Q: What does HSE06 give for the Li(Hf) defect in monoclinic HfO2 (space group P21/c) (total spin moment of 2 μB in the +1 charge state and 1 μB in the 0 charge state) (remark: the same atoms are lower as another defect; the host also self-traps holes; such energies were too low in their lab check)?
A: The vertical optical transition energy for hole ionization at q = +1 is 2.10 eV.